Computed values

According to PBEsol on HSE06 geometries, Hf-site Ag in monoclinic hafnium oxide (charge -2, spin 1/2, about C1 symmetry, nucleus: O with 3 Hf at 2.08 to 2.20 Å and 1 Ag at 2.13 Å, 2.13 Å from the atom with the most spin) has a Fermi contact hyperfine coupling a_iso of ¹⁷O of -33.2 MHz, an electron–nuclear dipolar coupling constant T for ¹⁷O (A∥ = A_iso + 2T) of -13.4 MHz, an electric quadrupole interaction constant eQV_zz/h of O-17 of -1.63 MHz and an integrated spin magnetization in the atom's Voronoi volume of 0.082 electrons.